Calculated properties

molybdenite (molybdenum disulphide) [P6_3/mmc], F_S, 2H structure, lattice parameters fixed at measured values, net charge -1 by r²SCAN (remark: such values missed their lab check, which had only other elements) => initial-state Mo 3d binding-energy shift from the perfect crystal (mean over 2 atoms 2.2 Å from the defect's centre) -0.22 eV, initial-state S 2p binding-energy shift from the perfect crystal (mean over 2 atoms 2.8 Å from the defect's centre) -0.32 eV, initial-state Mo 3d binding-energy shift from the perfect crystal (one atom 2.9 Å from the defect's centre) -1.17 eV, initial-state S 2p binding-energy shift from the perfect crystal (one atom 3.1 Å from the defect's centre) -0.48 eV, initial-state S 2p binding-energy shift from the perfect crystal (mean over 2 atoms 3.2 Å from the defect's centre) -0.41 eV, initial-state S 2p binding-energy shift from the perfect crystal (mean over 2 atoms 3.5 Å from the defect's centre, the lower in value of 2 sorts there) -0.50 eV